formula, symmetry, case, functional, enthalpy of formation [eV per atom], measured
orthorhombic copper(II) metasilicate (CuSiO3), Pnma, -, r2SCAN, -2.01, -
orthorhombic magnesium selenite (MgSeO3), Pnma, -, r2SCAN+rVV10, -1.81, "MgSeO3 (amorphous): formation enthalpy -892.22 kJ/mol, or -1.8494 eV/atom (298 K)"
K2Te7, R-3, -, r2SCAN+rVV10, -0.45, -
VP2, C2/m, no spin, r2SCAN, -0.66, -
tetragonal KF2, I4/mmm, -, r2SCAN, -2.05, -
tetragonal Mg2Ir5AlB2, P4/mbm, -, r2SCAN, -0.67, -
monoclinic BaSiOSe2, P2_1, -, PBE, -1.80, -
rhombohedral NiMn4Fe3O8, R-3m, -, r2SCAN, -1.52, -
cubic Mg3Ni4Al8, Fm-3m, -, PBEsol, -0.34, -
tetragonal HgPaO2(PO4), P4/nmm, ISPIN = 1, r2SCAN, -2.53, -
bixbyite-type Zr2ON2, Ibca, -, r2SCANh, -2.42, -
RbLiSb2O6, R-3, -, r2SCAN+rVV10, -1.79, -